First-principles data

orthorhombic SnCdPb₂Te₄ (Cccm, no. 66), +0.8% uniaxial strain along [100]
functional: HSE06
average DOS within approximately ±0.4 eV of the Fermi level: 0.041 states/eV per atom

ReWTe4 (P-3m1)
functional: HSE06
average DOS within approximately ±0.4 eV of the Fermi level: 0.172 states/eV per atom
spin polarisation of the electronic states near the Fermi level: 86.55 %
maximum site-projected spin moment: 1.147 μB